| Crystal | Space group | Functional | Result |
|---|---|---|---|
| KGd(CO3)F2 | Fddd, No. 70 | r2SCAN | hole mass parallel to the c-axis 5.1 m₀; m_h* along b 26 m₀; effective mass of holes in the a direction 30 m₀ |
| Rb2AgCuCl4 | Fddd | r²SCAN+rVV10 | effective mass of holes in the a direction 11 m₀ |